Formula  Case  Method  Remark  ¹³C isotropic hyperfine parameter a_iso [MHz]  Dipolar ¹³C hyperfine coupling constant T (A∥ = a_iso + 2T) [MHz]
4H-carborundum  fluorine atom occupying a carbon lattice site complexed with a carbon antisite on the silicon site, 4H polytype, charge +2, spin 1/2, on the hexagonal site of Si and the quasi-cubic site of C, about Cs symmetry, nucleus: C with 4 Si at 1.88 to 1.89 Å, 4.42 Å from the atom with the most spin, mean of 2 alike  r2SCAN on HSE06 geometries  in a test radical the isotropic part was over 25% off the all-electron value  23.3  1.47